| Compound | Symmetry | System | Theory | Remark | Result |
|---|---|---|---|---|---|
| Ti2Pd2InSb | Fdd2, no. 43 | neutral Ti antisite on the Pd site (Ti_Pd), pure-element reservoirs, 24-atom supercell | GGA-PBEsol | - | formation energy 3.35 eV |
| YFe2Ga2C | P4/mmm, no. 123 | neutral C antisite on the Ga site (C_Ga), supercell size: 24 atoms | MGGAC | doubtful: the cells may be in different spin or electronic states, so their differences needn't come from the stated change | density of states within about 0.4 eV of the Fermi level 0.405 states/eV per atom; net spin moment of the cell 14.76 μB |
| Zr4IrGa | I422, no. 97 | (100) facet, film thickness 9.9 Å | r2SCAN-L | doubtful: it includes the strain energy of another functional's geometry | surface energy 1.93 J/m² |
| Mg4RhCu3 | P4/mmm, no. 123 | Fe-on-Rh substitution (Fe_Rh), 1 of 4 replaced | GGA-PBEsol | - | substitution energy 2.00 eV |
| Ba2CaB2Se3S3 | P1, no. 1 | - | GGA-PBEsol | - | electron effective mass 0.85 electron masses |
| SrNi2Sb2 | P4/nmm, no. 129 | (100) facet, film thickness 6.7 Å | GGA-PBEsol | - | density of states within about 0.2 eV of the Fermi level 0.779 states/eV per atom |
| YScAsTe | R3m, no. 160 | (11-20) facet, film thickness 6.0 Å | r²SCAN | - | density of states within about 0.2 eV of the Fermi level 0.588 states/eV per atom |
| ordered Hf0.5Ti0.5Si2 | F222, no. 22 | (110) facet, film thickness 6.3 Å | GGA-PBEsol | - | mean distance to the nearest neighbour 2.486 Å; distance between the film's outermost nuclei 5.616 Å; shortest distance between two atoms 2.420 Å |